crystal & space group & functional & result \\
\hline
Heusler LuPd2Sn & - & r2SCAN meta-GGA & interband ε2 (0.5 eV) 32; interband ε2 (0.75 eV) 34; interband ε2 (1 eV) 22; interband ε2 (1.25 eV) 12; interband ε2 (1.5 eV) 22; interband ε2 (2 eV) 16 \\
Ca2NiPt4Ge3 (calcium nickel platinum germanide) & P-4m2 & r2SCAN meta-GGA & interband ε2 (3 eV) 8.2; interband ε2 (5 eV) 7.1 \\
Ca-Sc-Ag compound CaScAg2 & P4/mmm & r2SCAN meta-GGA & interband ε2 (0.5 eV) 68; interband ε2 (0.75 eV) 31; interband ε2 (1 eV) 10; interband ε2 (1.25 eV) 9.8; interband ε2 (1.5 eV) 8.7; interband ε2 (2 eV) 9.0 \\
Rh-Sn-Bi compound Rh2SnBi & P-6m2 & r2SCAN meta-GGA & interband ε2 (3 eV) 9.9; interband ε2 (5 eV) 9.4 \\
Sr2Rh4InGe3 (strontium rhodium indium germanide) & P-4m2 & r2SCAN meta-GGA & interband ε2 (3 eV) 8.3; interband ε2 (5 eV) 5.2 \\
V-Mn-Ga compound VMn5Ga2 & I4/mmm & r2SCAN meta-GGA & interband ε2 (0.5 eV) 43; interband ε2 (0.75 eV) 20; interband ε2 (1 eV) 30; interband ε2 (1.25 eV) 32; interband ε2 (1.5 eV) 24; interband ε2 (2 eV) 21 \\
Sc3In2Te6 & C2/m & r²SCAN+rVV10 & interband ε2 (3 eV) 11; interband ε2 (5 eV) 9.5 \\
Y5SnS4 (yttrium tin sulfide) & I4/m & r2SCAN meta-GGA & interband ε2 (0.5 eV) 38; interband ε2 (0.75 eV) 15; interband ε2 (1 eV) 6.1; interband ε2 (1.25 eV) 3.2; interband ε2 (1.5 eV) 2.5; interband ε2 (2 eV) 5.2 \\
Zr-Rh-Pd-Al compound Zr3RhPd2Al3 & P-62m & r2SCAN meta-GGA & interband ε2 (0.5 eV) 38; interband ε2 (0.75 eV) 37; interband ε2 (1 eV) 24; interband ε2 (1.25 eV) 24; interband ε2 (1.5 eV) 28; interband ε2 (2 eV) 23 \\
Ag-Ga-Al compound Ag2GaAl4 & R-3m & r2SCAN meta-GGA & interband ε2 (3 eV) 12; interband ε2 (5 eV) 2.4 \\
La9Al3O2 (lanthanum aluminum oxide) & P-3m1 & r2SCAN meta-GGA & interband ε2 (3 eV) 6.8; interband ε2 (5 eV) 8.2 \\
Sr-La-Au compound SrLa5Au6 & Cmmm & r2SCAN meta-GGA & interband ε2 (3 eV) 3.7; interband ε2 (5 eV) 8.4 \\
Y5As4Se & Immm & r2SCAN meta-GGA & interband ε2 (3 eV) 9.2; interband ε2 (5 eV) 9.2 \\
Pd-Ag-Sn compound Pd6AgSn & P4/mmm & r2SCAN meta-GGA & interband ε2 (3 eV) 10; interband ε2 (5 eV) 5.9 \\
Ag-Sn-Bi compound Ag6SnBi & P-6m2 & r2SCAN meta-GGA & interband ε2 (0.5 eV) 74; interband ε2 (0.75 eV) 60; interband ε2 (1 eV) 57; interband ε2 (1.25 eV) 50; interband ε2 (1.5 eV) 28; interband ε2 (2 eV) 16 \\
Hf3Ru4Ge (hafnium ruthenium germanide) & Pmmm & r2SCAN meta-GGA & interband ε2 (3 eV) 20; interband ε2 (5 eV) 16 \\